{"compound": "TaCl5 on amorphous SiO2 with 4.1 Si-CH3 groups/nm²", "system": "molecular adsorption, coverage 0.69 nm⁻²", "method": "r2SCAN+rVV10", "remark": "one small patch, and a learned potential made the glass", "surface distortion energy [eV]": 0.25, "adsorbate distortion energy [eV]": 0.38, "interaction energy of the deformed adsorbate and surface [eV]": -1.18, "non-local van der Waals contribution to the adsorption energy [eV]": -0.43, "adsorption-induced change in zero-point energy [eV]": 0.02, "largest harmonic wavenumber of the adsorbed species [1/cm]": 405}
{"compound": "CoCp(CO)2 adsorbed on bare Si(100), with buckled dimers (p(2×2))", "system": "molecular adsorption, coverage 0.85 nm⁻²", "method": "r2SCAN+rVV10", "remark": "partly dissociated, with a bond stretched by over 18%", "surface distortion energy [eV]": 0.49, "adsorbate distortion energy [eV]": 3.59, "interaction energy of the deformed adsorbate and surface [eV]": -6.18, "non-local van der Waals contribution to the adsorption energy [eV]": -0.47}
{"compound": "benzaldehyde adsorbed on bare TiN(100)", "system": "molecular adsorption, coverage 0.86 nm⁻²", "method": "r2SCAN+rVV10", "surface distortion energy [eV]": 1.17, "adsorbate distortion energy [eV]": 1.00, "interaction energy of the deformed adsorbate and surface [eV]": -4.48, "non-local van der Waals contribution to the adsorption energy [eV]": -0.67}
{"compound": "SiH2I2/hydroxylated bixbyite Y2O3(111), bridging OH density 3.1 nm⁻²", "system": "molecular adsorption, coverage 0.52 nm⁻²", "method": "r2SCAN+rVV10", "remark": "at best metastable, as a reacted form is lower in r2SCAN+rVV10", "surface distortion energy [eV]": 0.81, "adsorbate distortion energy [eV]": 2.08, "interaction energy of the deformed adsorbate and surface [eV]": -4.82, "non-local van der Waals contribution to the adsorption energy [eV]": -0.40, "adsorption-induced change in zero-point energy [eV]": 0.05, "largest harmonic wavenumber of the adsorbed species [1/cm]": 1986}
{"compound": "WF6 adsorption on clean P4_2/mnm SnO2(110)", "system": "molecular adsorption, coverage 0.78 nm⁻²", "method": "r2SCAN+rVV10", "remark": "partly dissociated, with a bond stretched by over 18%", "surface distortion energy [eV]": 0.87, "adsorbate distortion energy [eV]": 3.61, "interaction energy of the deformed adsorbate and surface [eV]": -6.15, "non-local van der Waals contribution to the adsorption energy [eV]": -0.43}
{"compound": "N2 adsorbate on a clean amorphous InGaZnO4 substrate", "system": "molecular adsorption, coverage 0.86 nm⁻²", "method": "r2SCAN+rVV10", "remark": "one small patch, and a learned potential made the glass", "surface distortion energy [eV]": 0.04, "adsorbate distortion energy [eV]": 0.00, "interaction energy of the deformed adsorbate and surface [eV]": -0.42, "non-local van der Waals contribution to the adsorption energy [eV]": -0.10, "adsorption-induced change in zero-point energy [eV]": 0.03, "largest harmonic wavenumber of the adsorbed species [1/cm]": 2435}
{"compound": "adsorbed SiH2 on a fluorinated monoclinic HfO2 (-111) surface carrying 18.3 F atoms per nm²", "system": "molecular adsorption, coverage 0.76 nm⁻²", "method": "r2SCAN+rVV10", "remark": "the surface is metastable, as it has a lower form; a bond of the surface opens", "surface distortion energy [eV]": 7.08, "adsorbate distortion energy [eV]": 0.53, "interaction energy of the deformed adsorbate and surface [eV]": -8.92, "non-local van der Waals contribution to the adsorption energy [eV]": -0.13, "adsorption-induced change in zero-point energy [eV]": 0.24, "largest harmonic wavenumber of the adsorbed species [1/cm]": 2378}
{"compound": "CF3 adsorbed on a free monolayer of MoS2", "system": "coverage 0.72 per nm², intact", "method": "r2SCAN+rVV10", "surface distortion energy [eV]": 0.00, "adsorbate distortion energy [eV]": 0.00, "interaction energy of the deformed adsorbate and surface [eV]": -0.25, "non-local van der Waals contribution to the adsorption energy [eV]": -0.16, "adsorption-induced change in zero-point energy [eV]": 0.01, "largest harmonic wavenumber of the adsorbed species [1/cm]": 1219}
{"compound": "NbCl5 on unpassivated, bare Ru(0001)", "system": "molecular adsorption, coverage 0.99 nm⁻²", "method": "r2SCAN+rVV10", "surface distortion energy [eV]": 0.30, "adsorbate distortion energy [eV]": 2.68, "interaction energy of the deformed adsorbate and surface [eV]": -7.60, "non-local van der Waals contribution to the adsorption energy [eV]": -0.96, "adsorption-induced change in zero-point energy [eV]": 0.01, "largest harmonic wavenumber of the adsorbed species [1/cm]": 353}
{"compound": "MoO2Cl2 adsorption on clean P4_2/mnm TiO2(110)", "system": "molecular adsorption, coverage 0.87 nm⁻²", "method": "r2SCAN+rVV10", "remark": "at best metastable, as a reacted form is lower in r2SCAN+rVV10", "surface distortion energy [eV]": 2.54, "adsorbate distortion energy [eV]": 2.62, "interaction energy of the deformed adsorbate and surface [eV]": -6.67, "non-local van der Waals contribution to the adsorption energy [eV]": -0.44, "adsorption-induced change in zero-point energy [eV]": 0.03, "largest harmonic wavenumber of the adsorbed species [1/cm]": 1046}
{"compound": "H2O2 precursor or reactant on a fluorinated α-Al2O3(0001) surface with 15.3 bridging fluorine atoms per nm²", "system": "molecular adsorption, coverage 0.73 nm⁻²", "method": "r2SCAN+rVV10", "surface distortion energy [eV]": 0.01, "adsorbate distortion energy [eV]": 0.00, "interaction energy of the deformed adsorbate and surface [eV]": -0.24, "non-local van der Waals contribution to the adsorption energy [eV]": -0.11, "adsorption-induced change in zero-point energy [eV]": 0.03, "largest harmonic wavenumber of the adsorbed species [1/cm]": 3744}
{"compound": "AlCl3 adsorbed on bare 4H-SiC(11-20)", "system": "coverage 0.93 per nm², intact", "method": "r2SCAN+rVV10", "surface distortion energy [eV]": 0.57, "adsorbate distortion energy [eV]": 1.36, "interaction energy of the deformed adsorbate and surface [eV]": -5.55, "non-local van der Waals contribution to the adsorption energy [eV]": -0.43, "adsorption-induced change in zero-point energy [eV]": 0.04, "largest harmonic wavenumber of the adsorbed species [1/cm]": 799}
{"compound": "SiHMe3 adsorbed on AlN(0001), with NH2 on three in four of the top Al atoms and NH3 on the rest", "system": "molecular adsorption, coverage 1.00 nm⁻²", "method": "r2SCAN+rVV10", "remark": "the slab has an unscreened polarization field", "surface distortion energy [eV]": 0.00, "adsorbate distortion energy [eV]": 0.00, "interaction energy of the deformed adsorbate and surface [eV]": -0.35, "non-local van der Waals contribution to the adsorption energy [eV]": -0.24}
{"compound": "Al(NMe2)3 adsorbed on bare Co(0001)", "system": "coverage 0.68 per nm², intact", "method": "r2SCAN+rVV10", "surface distortion energy [eV]": 0.32, "adsorbate distortion energy [eV]": 1.62, "interaction energy of the deformed adsorbate and surface [eV]": -4.56, "non-local van der Waals contribution to the adsorption energy [eV]": -0.98}
{"compound": "HfCp(NMe2)3 adsorbed on fluorinated wurtzite ZnO(10-10), with 11.9 F per nm²", "system": "molecular adsorption, coverage 0.50 nm⁻²", "method": "r2SCAN+rVV10", "remark": "the surface is metastable, as it has a lower form; a bond of the surface opens", "surface distortion energy [eV]": 1.97, "adsorbate distortion energy [eV]": 1.81, "interaction energy of the deformed adsorbate and surface [eV]": -6.40, "non-local van der Waals contribution to the adsorption energy [eV]": -0.84}
{"compound": "O* on clean β-Mo2N(001)", "system": "0.69 adsorbates per nm²", "method": "r2SCAN+rVV10", "remark": "the surface is metastable, as it has a lower form", "surface distortion energy [eV]": 0.50, "interaction energy of the deformed adsorbate and surface [eV]": -6.64, "non-local van der Waals contribution to the adsorption energy [eV]": -0.10, "adsorption-induced change in zero-point energy [eV]": 0.06, "largest harmonic wavenumber of the adsorbed species [1/cm]": 513}
{"compound": "octafluorocyclobutane adsorbed on bare β-Ga2O3(010)", "system": "coverage 0.73 per nm², intact", "method": "r2SCAN+rVV10", "remark": "the surface is metastable, as it has a lower form", "surface distortion energy [eV]": 0.01, "adsorbate distortion energy [eV]": 0.03, "interaction energy of the deformed adsorbate and surface [eV]": -0.71, "non-local van der Waals contribution to the adsorption energy [eV]": -0.35}
{"compound": "MeOH adsorbed on a free sheet of graphene", "system": "molecular adsorption, coverage 0.77 nm⁻²", "method": "r2SCAN+rVV10", "surface distortion energy [eV]": 0.00, "adsorbate distortion energy [eV]": 0.00, "interaction energy of the deformed adsorbate and surface [eV]": -0.22, "non-local van der Waals contribution to the adsorption energy [eV]": -0.12, "adsorption-induced change in zero-point energy [eV]": 0.01, "largest harmonic wavenumber of the adsorbed species [1/cm]": 3808}
{"compound": "TaCl5 on unpassivated, bare Cu(111)", "system": "molecular adsorption, coverage 1.14 nm⁻²", "method": "r2SCAN+rVV10", "surface distortion energy [eV]": 0.18, "adsorbate distortion energy [eV]": 1.68, "interaction energy of the deformed adsorbate and surface [eV]": -3.45, "non-local van der Waals contribution to the adsorption energy [eV]": -0.79, "adsorption-induced change in zero-point energy [eV]": 0.00, "largest harmonic wavenumber of the adsorbed species [1/cm]": 349}
{"compound": "NO adsorbed on fluorinated monoclinic ZrO2(-111), with 18.0 F per nm²", "system": "coverage 0.75 per nm², intact", "method": "r2SCAN+rVV10", "remark": "the surface is metastable, as it has a lower form", "surface distortion energy [eV]": 0.10, "adsorbate distortion energy [eV]": 0.01, "interaction energy of the deformed adsorbate and surface [eV]": -0.57, "non-local van der Waals contribution to the adsorption energy [eV]": -0.16, "adsorption-induced change in zero-point energy [eV]": 0.05, "largest harmonic wavenumber of the adsorbed species [1/cm]": 1984}
{"compound": "Ti(OMe)4 adsorbed on bare Ge(100), with buckled dimers (p(2×2))", "system": "coverage 0.78 per nm², intact", "method": "r2SCAN+rVV10", "surface distortion energy [eV]": 0.50, "adsorbate distortion energy [eV]": 1.24, "interaction energy of the deformed adsorbate and surface [eV]": -3.31, "non-local van der Waals contribution to the adsorption energy [eV]": -0.58}
{"compound": "B2H6 on H-terminated Si0.5Ge0.5(100)-(2×1), with one H per dimer atom", "system": "molecular adsorption, coverage 0.82 nm⁻²", "method": "r2SCAN+rVV10", "remark": "one random arrangement of the alloy", "surface distortion energy [eV]": 0.00, "adsorbate distortion energy [eV]": 0.00, "interaction energy of the deformed adsorbate and surface [eV]": -0.20, "non-local van der Waals contribution to the adsorption energy [eV]": -0.15}